DFT results

crystal; symmetry; method; result
Ir₅Re; Cmmm, orthorhombic; PET-OMAD-S (machine-learned potential); bulk modulus B 361 GPa
Ba2AgCuAs2; P-6m2; r2SCAN; calculated bandgap 0.2 eV